Computed values

An N atom (bonded to 2 C and Hf, and to Hf of the surface; one of 2 alike) of intact adsorbed Hf(NMe2)4 on bare, unpassivated (-111) surface of the monoclinic polymorph of HfO2 (areal coverage of 0.76 per square nanometer) was studied in HSE06 ΔSCF on r2SCAN+rVV10 geometries (remark: not checked against measurements), where its N 1s binding energy shift relative to N bonded to 2 C and one Hf in gas-phase TDMAH equals -0.10 eV.

Within r2SCAN with semicore states, an O atom (bonded to 1 Ga and 2 Zn at 1.92 to 1.94 Å) in amorphous Ga-Zn oxide (Ga:Zn = 1:2) (defect-free, quenched sample 2) (remark: such values missed their lab check; a learned potential made the glass) is found to have a ¹⁷O quadrupole coupling constant (C_Q) of 5.03 MHz.

Within ωB97X-D3(BJ), the activated complex in the gas-phase addition reaction between MoOCl4 and SiH2Cl2 that gives Mo(SiH2ClO)Cl5 (singlet pathway) is found to have an absolute value of the imaginary frequency of 138 cm-1 and a Hirshfeld charge of the first reactant fragment of 0.05 e.

A Ga atom (bonded to 4 O at 1.82 to 1.86 Å) in amorphous indium gallium zinc oxide with an atomic ratio of In:Ga:Zn = 2:1:2 (quenched structure 2, no defects) was studied in LAK on r2SCAN geometries (remark: such values missed their lab check; a learned potential made the glass), where its nuclear quadrupole coupling constant C_Q of ⁷¹Ga equals 11.9 MHz.

The Cu-F pair (Cu on Al's site and F off-centre on a vacant Al site) in Al (Fm-3m) (108-site supercell, 3.28 Å apart, on lattice sites 3.99 Å apart, sharing 2 host neighbours, F beside 3 Al) was studied in DFT (r2SCAN) (remark: this method missed its lab check on indium's pairs in Cu and Ag; may include binding to the vacancy beside F; may not be converged with the k-mesh), where its pair binding energy (positive when binding is favorable) equals 0.025 eV.

The initial uptake of tetrakis(tert-butoxo)hafnium after the inhibitor bis(dimethylamino)dimethylsilane (100 Pa; a full layer wherever it stays) on bare Cu(111) as against amorphous HfO2 with 6.7 × 10¹⁴ OH/cm² (precursor partial pressure 10 Pa) was studied in transition-state theory on optB88-vdW//r2SCAN+rVV10 (no better than guessing on published processes) (remark: r2SCAN+rVV10 missed its lab check on sticking probabilities; first steps on ideal surfaces, not a film's selectivity; one patch of a glass that a learned potential made; the limits are for a further step that takes 1 s or no time; this approach missed its lab check on selectivity; uptake on HfO2 is rough), where its lower bound on the base-10 logarithm of the uptake rate on Cu(111) relative to HfO2 at 150 °C equals -0.5, its lower bound on the base-10 logarithm of the uptake rate on Cu(111) relative to HfO2 at 250 °C equals 5.8, its lower bound on the base-10 logarithm of the uptake rate on Cu(111) relative to HfO2 at 350 °C equals 3.0, its upper limit of log10 of the uptake rate on Cu(111) over that on HfO2 at 150 °C equals 9.6, its upper limit of log10 of the uptake rate on Cu(111) over that on HfO2 at 250 °C equals 8.8 and its upper limit of log10 of the uptake rate on Cu(111) over that on HfO2 at 350 °C equals 7.4.

Within LAK on r2SCAN geometries, an In atom (neighbours O at 2.05, 2.11, 2.13 and 2.29 Å; nearest metal Ga at 2.90 Å; 4.99 Å from the defect) with the most spin in its sphere at an O vacancy (charge +1; the missing O was bonded to 2 Ga and 1 Zn; nearest metals Zn at 2.0 Å, Ga at 2.3 Å, Ga at 2.4 Å, Ga at 3.0 Å and In at 3.4 Å) in amorphous In-Ga-Zn oxide (In:Ga:Zn = 1:3:2) (remark: a learned potential made the glass; this form is never the stable one in HSE06) is found to have an integrated s spin density within the atom's PAW sphere of 0.081 electrons, a p-orbital spin population in the atom's PAW sphere of 0.049 electrons and a local d spin magnetization in the PAW sphere of 0.013 electrons.

Within detailed balance with unit sticking on optB88-vdW//rev-vdW-DF2, SiF4 adsorbed on Ru(0001) (remark: the same calculation in rev-vdW-DF2 missed its lab check on binding energies) is found to have a log10(k_d/s⁻¹) for desorption at 200 °C of 12.2, a log10(k_d/s⁻¹) for desorption at 300 °C of 12.5 and a log10(k_d/s⁻¹) for desorption at 400 °C of 12.7.

Within DFT (r2SCAN), Al substitution for Co at the Σ11 (113)[1-10] symmetric tilt GB in fluorite CoSi2 (areal solute density 1/0.94 nm⁻²) (remark: not checked against measurements) is found to have a minimum segregation energy over all sites, relative to a substitutional site in bulk CoSi2 (negative if bound) of -0.89 eV.

Within harmonic transition-state theory on optB88-vdW//rev-vdW-DF2, *C2H4 → *CH2CH + *H over Mo(110) (remark: the same calculation in rev-vdW-DF2 missed its lab check on barriers) is found to have a log10(k_1/s⁻¹), forward step, T = 200 °C of 9.4, a log10(k_1/s⁻¹), forward step, T = 300 °C of 10.1, a log10(k_1/s⁻¹), forward step, T = 400 °C of 10.6, a 300 °C reverse rate constant per site at unit coverages, log10(k/s⁻¹) of 5.1 and a log10 of the reactive sticking coefficient at 300 °C of 0.0.

An N atom (in C3CoNO4; bonded to O and Co, and to Si of the surface) of reacted Co(CO)3(NO) (inserted into a surface Si-Si bond) on hydrogen-passivated Si(100)-2×1 surface with a single H on every dimer atom (areal coverage of 0.85 per square nanometer) was studied in r2SCAN ΔSCF on r2SCAN+rVV10 geometries (remark: not checked against measurements; other products may be lower; less sure, as electrons probably drifted into a level that the hole pulls down), where its N 1s binding energy shift relative to N bonded to O and Co in gas-phase Co(CO)3(NO) equals -5.19 eV and its final-state (screening) part of the N 1s shift (relative to N bonded to O and Co in gaseous Co(CO)3(NO)) equals -2.16 eV.

[AlCl(H2O)5]²⁺ + Cl⁻ = [AlCl2(H2O)4]⁺ + H2O in aqueous solution was studied in r2SCAN-D4/SMD//B3LYP-D4 with no outer waters (remark: the same calculation in ωB97M-V/SMD missed its lab check; the method's mean absolute error on like measurements is 8.8 log units; a structure keeps a stray imaginary mode), where its log10 of the complex formation constant at 25 °C equals 6.1.

Within r2SCAN+rVV10, the (010) 180° domain wall in orthorhombic Pca21 Hf0.5Zr0.5O2 (with the tetragonal pattern kept and the polar layers in register, cations ordered in planes that alternate along b) (remark: not checked against measurements) is found to have a DW energy of 368.5 mJ/m², an E_b for whole-wall migration by one step, oxygen staying within its cation tetrahedron of 49.9 mJ/m², a lattice depinning field of a rigid domain wall at 0 K for the path keeping oxygen in its cation tetrahedron of 1.8 MV/cm, a polarisation change across the wall, with oxygen remaining in its cation tetrahedron of 108.1 μC/cm² and a dilation across the domain wall of 9 pm.

Within r2SCAN+rVV10, one Ni atom on free-standing pristine monolayer h-BN, at 6% biaxial tension (remark: not checked against measurements) is found to have a through-plane migration barrier across the sheet from the landing site of 1.92 eV.

Ga on As's site near the interface of pseudomorphic Al0.25Ga0.75As on GaAs(001) (4.9 Å into Al0.25Ga0.75As from interface no. 1, site having 1 Al and 3 Ga atoms as bonding partners) was studied in TASK (remark: one site in one model; the same calculation in HSE06 missed its lab check), where its E(0/-1) − E_V, with E_V of GaAs equals 0.33 eV and its E(-1/-2) − E_V, with E_V of GaAs equals 0.69 eV.

Within r2SCAN with half a core hole, an O atom (neighbours Ga at 1.87 Å (which has 5 O), Ga at 1.88 Å (5 O), Zn at 2.01 Å (5 O)) in amorphous indium gallium zinc oxide with an atomic ratio of In:Ga:Zn = 1:2:1 (defect-free, melt-quenched sample 1, broadened by 1 eV, energy scale aligned to the experimental peak of ZnO) (remark: such values missed their lab check; a learned potential made the glass) is found to have a X-ray absorption onset E_onset at the O K edge (0.25 Mb criterion) of 531.75 eV, a center of mass of the O K-edge XAS spectrum between 528 and 548 eV of 539.49 eV, a location of the 1st of 4 maxima in the O K-edge absorption cross-section of 533.8 eV, an O K-edge XAS peak position (peak 2 of 4) of 536.7 eV, a photon energy at the 3rd of 4 O K-edge absorption maxima of 539.5 eV and an energy of the 4th of 4 peaks in the oxygen K-edge X-ray absorption spectrum of 543.0 eV.

gaseous Ir(CO)(PF3) (name: carbonyl(trifluorophosphine)iridium) was studied in ωB97M-V//ωB97X-D3(BJ), where its Ir 5d contribution to the orbital from which the electron is removed in vertical ionisation equals 52 %, its Ir 6s contribution to the orbital from which the electron is removed in vertical ionisation equals 44 % and its r_rms of the orbital vacated on vertical ionisation equals 1.5 Å.

Within LAK on r2SCAN geometries, an O atom (bonded to 3 In; 3.91 Å from the defect) at interstitial H (charge -1; as a hydroxyl; nearest metals In at 2.6 Å, In at 2.6 Å, In at 2.8 Å, In at 2.9 Å and In at 3.0 Å) in amorphous In2O3 (remark: such values missed their lab check; a learned potential made the glass; it may ionize in a larger cell; metals trap two of the electrons, and in HSE06 such forms are almost never as stable as charge +1; includes a lasting rearrangement of the glass) is found to have a ¹⁷O quadrupole coupling constant (C_Q) of 4.50 MHz.

the dissociation of Al(CH3CH(CH2)CH3)3Cl* into Al(CH3CH(CH2)CH3)2Cl* and CH3CH(CH2)CH3* on Al/Rh-terminated RhAl(110) was studied in r2SCAN+rVV10//rev-vdW-DF2 (remark: this method puts whole depositions too far uphill; an adsorbate has partly split), where its Δ_rE for separately adsorbed species equals -1.02 eV.

Within PBEsol on HSE06 geometries, interstitial P in zinc-blende gallium(III) phosphide (F-43m) (charge 0, spin 1/2, about Cs symmetry, nucleus: Ga with 4 P at 2.24 to 2.40 Å, 2.24 Å from the atom with the most spin) (remark: the isotropic part lacks core polarization) is found to have a ⁶⁹Ga isotropic hyperfine coupling of -39.2 MHz and an axial hyperfine coupling constant b of ⁶⁹Ga (with A∥ = a + 2b) of -2.38 MHz.

Within rev-vdW-DF2 on r2SCAN+rVV10 geometries, the reaction Hf-N + H2O → Hf-OH + H-N of one molecule with one Hf-N bond in a-Hf2Si2O5N2 (averaged over 3 representative bonds) (remark: the same calculation in r2SCAN+rVV10 missed its lab check on reaction energies; a learned potential made the glass; the search is unsure in glasses with a metal; many such bonds gave no path; at some sites the attacked bond doesn't fully break) is found to have a product-state energy with the free molecule plus empty glass as the zero of energy (negative = more stable) of 0.41 eV.

Within r2SCAN+rVV10, hydroxylated anatase TiO2(001) with a terminal OH coverage of 4.7 per nm², in which 1.6 OH per nm² have been replaced by Cl (A = 1.28 nm² per surface cell) is found to have a mean net atomic charge (Bader) before modification, surface Ti that gains 1 added Cl neighbours of 2.32 e, a mean QTAIM (Bader) atomic charge of surface Ti in the modified surface, 1 added Cl attached of 2.26 e, a starting mean length of the surviving Ti–O back bonds at surface Ti to which 1 added Cl will be bonded of 1.909 Å and a mean interatomic distance along intact Ti–O back bonds in the modified surface, for surface Ti binding 1 added Cl of 1.907 Å.

Al/Sb co-substituted rutile TiO2 (1 Al and 1 Sb per 8 f.u., each replacing one Ti) (stress-free orthorhombic cell (Imm2), most stable ordering examined, axes of the rutile prototype with a ≤ b) was studied in r2SCAN+rVV10 (remark: this method missed its lab check; functionals disagree on whether it's polar; undoped rutile TiO2 comes out much too soft), where its soft-mode frequency (E ∥ a) equals 23 cm-1, its frequency of the soft mode polarized along b equals 23 cm-1, its soft-mode frequency (E ∥ c) equals 116 cm-1, its relative weight of the soft mode in the phonon part of the permittivity (E ∥ a) equals 0.67, its fraction of the b-axis ionic permittivity due to the soft mode equals 0.67 and its relative weight of the soft mode in the phonon part of the permittivity (E ∥ c) equals 0.69.

Within detailed balance with unit sticking on optB88-vdW//rev-vdW-DF2, Al(C2H5)2(CH3) on Al-terminated Al3Ta(110) (remark: the same calculation in rev-vdW-DF2 missed its lab check on binding energies) is found to have a log10(k_d/s⁻¹) for desorption at 200 °C of 6.5, a log10(k_d/s⁻¹) for desorption at 300 °C of 8.7 and a log10(k_d/s⁻¹) for desorption at 400 °C of 10.3.

Within HSE06 on r2SCAN geometries, a Ga atom (bonded to 5 O; 3.67 Å from the defect) at an O vacancy (charge 0; the missing O was bonded to 1 In and 2 Ga; nearest metals Ga at 1.3 Å, Ga at 1.7 Å, In at 2.5 Å, Ga at 3.1 Å and Ga at 3.4 Å) in amorphous In-Ga-Zn oxide (In:Ga:Zn = 1:4:1) (remark: such values missed their lab check; a learned potential made the glass) is found to have a nuclear quadrupole coupling constant C_Q of ⁷¹Ga of -18.2 MHz.

Within rev-vdW-DF2//PBE0-D3(BJ), the gas-phase reaction Si(CH3)3(N(C(CH3)(NCH3))(CH3)) → HMe-amd + Si(CH2)(CH3)2 (HMe-amd: N,N'-dimethylacetamidine) (remark: the same calculation in ωB97M-V missed its lab check on main-group barriers) is found to have an activation enthalpy at 298 K (one step) of 246.2 kJ mol⁻¹.

Within RPBE, Ni substituting for W at the Σ7 (321)[-111] symmetric tilt grain boundary in bcc W (1 Ni/(0.38 nm² GB), tension ⊥ GB, T = 0 K, fixed lateral cell, 60-site bicrystal, min. width 5.5 Å, GB–GB distance 13 Å, ε vs. clean bicrystal length, tension > 0) (remark: not fully relaxed) is found to have a stress along the loading direction at 10.5% strain of 19.8 GPa and a stress along the loading direction at 12% strain of 19.5 GPa.

SiH(NMe2)3 adsorbed on fluorinated wurtzite ZnO(10-10), with 11.9 F per nm² (molecularly adsorbed at 0.75 per nm²) was studied in HSE06-D3//r2SCAN+rVV10 (remark: not checked against measurements; the surface is metastable, as it has a lower form; a bond of the surface opens), where its binding energy to the surface (negative if bound) equals -1.54 eV.

Within r2SCAN+rVV10, the reaction Si-N + H2O → Si-OH + H-N of one molecule with one Si-N bond in amorphous hydrogenated silicon carbonitride (a-SiCN:H) containing 39 at.% hydrogen (Si36N22C28H54 model) (single representative site, d(Si–N) = 1.77 Å, attacked Si coordination: 1 N + 3 C, leaving N coordination: 3 Si, ∠Si–N–Si = 113° and 119° to the breaking bond) (remark: the glass is a bond-switching model) is found to have a ΔZPE of the pre-reaction complex (vs. free molecule + bare glass) of 0.05 eV, a ΔE_ZPE at the TS (vs. free gas + empty glass) of -0.04 eV and a ZPE correction to the reaction energy (from the gas-phase molecule and pristine glass) of 0.12 eV.

A neutral Ge atom on In's site in H-covered InP(001)-2×2 (one H on each dimer, 1.39 nm² cell) was studied in RPBE//r2SCAN+rVV10 (remark: r2SCAN+rVV10 missed its lab check; its electronic state is in doubt), where its segregation energy from the tenth atomic layer to the second atomic layer (negative if favourable) equals -0.32 eV.

Within ωB97M-V//ωB97X-D3(BJ), gaseous PH2Br (name: bromophosphine) (remark: not checked against measurements) is found to have a first adiabatic ionization energy of 9.54 eV, an adiabatic electron affinity of 0.91 eV and a VDE of the anion of 2.50 eV.

Within B2GP-PLYP-D3(BJ)//ωB97X-D3(BJ), the gas-phase ion-pair formation e⁻ + Si(OMe)2(OEt) → Si(OMe)(OEt)⁺ + OCH3⁻ + e⁻ (remark: not checked against measurements) is found to have a thermodynamic threshold (T = 0 K) of 9.67 eV.